Computed values

formula	system	theory	remark	result
gaseous RuF3(OH)	name: trifluoro(hydroxo)ruthenium	ωB97M-V//ωB97X-D3(BJ)	not checked against measurements; a ground state's spin is unsure; spin-contaminated	vertical ionization energy 11.86 eV
gaseous Ni(allyl)	name: (allyl)nickel	CCSD(T)//ωB97X-D3(BJ)	not checked against measurements	vertical ionization energy 6.78 eV; first adiabatic ionization energy 6.39 eV; VEA 0.71 eV; adiabatic electron affinity E$_{ea}$ 0.70 eV; negative-ion vertical detachment energy 0.80 eV